Calculated properties

Crystal, Symmetry, System, Method, Remark, Result
BeZn2SSe2, Imm2, -, hybrid DFT (HSE06), -, cell volume per atom 19.9 Å^3/atom
Ga6K, Pm-3m, -, hybrid DFT (HSE06), -, compression modulus 34 GPa
O6PbSnTi2, Fm-3m, -, DFT (r2SCAN), -, heat of formation -2.48 eV/atom
Sr3Zn6Ga3PbGe2, Fmm2, -, vdW-DF3-opt1, -, calculated Eg 0.00 eV
PbS2Sn, P4/mmm, -, RPA@r²SCAN, -, heat of formation -0.58 eV/atom
RhSn4, P3121, -, hybrid DFT (HSE06), -, calculated Eg 0.00 eV
AuO2Sr, C2/m, -, evGW@r²SCAN, -, calculated Eg 3.69 eV
LiMgP, P4/nmm, -, BEEF-vdW, -, heat of formation -0.70 eV/atom
GePbPt10, Pmmm, -, DFT (r2SCAN), -, heat of formation -0.07 eV/atom
HgAlNO, Pmma, -, MACE-MPA-0 (machine-learned potential), -, compression modulus 86 GPa
B4Cr3W, Pc, (001) in-plane biaxial strain of +2.4%, DFT (r2SCAN), -, N(E) within ~0.4 eV of EF 0.570 states/eV per atom; E_strain 20.37 meV/atom; direction-averaged in-plane stress σip (positive for tension) 14.81 GPa
NbCu2Co, P4/mmm, -, DFT (r2SCAN), -, N(E) within ~0.2 eV of EF 1.038 states/eV per atom; mean carrier speed at the Fermi energy 3.248 10⁵ m/s
CrHf2Rh, P4/mmm, -, PET-OMat-S (machine-learned potential), -, elastic modulus C44 66.07 GPa; νH 0.323; isotropic aggregate VP 4.352 km s⁻¹; aggregate shear-wave velocity VS 2.226 km s⁻¹; Debye temperature (elastic) 289.0 K
Ag2Ca, P6/mmm, -, PET-OMat-S (machine-learned potential), -, polycrystalline shear modulus in the Voigt-Reuss-Hill approximation 15.16 GPa; VRH-averaged elastic modulus E 40.36 GPa; elastic modulus C11 82.71 GPa; elastic modulus C12 54.78 GPa; elastic modulus C13 23.82 GPa; elastic modulus C33 37.55 GPa
Mn4Ni5, I4/mmm, -, HSE03, not the ground state; doubtful, N(E) within ~0.2 eV of EF 0.592 states/eV per atom
Ti3NbCoAl5, P4mm, -2% uniaxial strain along [001], DFT-PBEsol, -, cell volume per atom 14.9 Å^3/atom